DFT results

[HSE06+D3(BJ)] interstitial O defect in the near-interface region of an amorphous HfO2/monolayer WSe2 stack, 6.8 Å from interface 2 in a-HfO2, coordinated by 2 Hf and 1 O in the 0 charge state and by 3 Hf in the -2 charge state (remark: one site in one model; shallow levels aren't counted; its depth differs with its charge): stable charge across the gap of monolayer WSe2 = -2 e
[TASK] O vacancy near the interface of amorphous Al2O3 on single-layer WSe2, interface 1, depth 4.1 Å into a-Al2O3, 4 aluminum neighbors (remark: one site in one model; shallow levels aren't counted; includes a wider rearrangement of the stack; a lower structure may be missing): stable charge across the gap of monolayer WSe2 = 2 e